DFT results

With r2SCAN+rVV10, averaged at 300 K, we obtain for NaInO2 (sodium indate) (R-3m, #166) a mean hole effective mass mh* of 2.96 m_0.
With r2SCAN, we obtain for NaO3RbSi (P21, #4) a formation energy per atom of -2.5 eV/atom.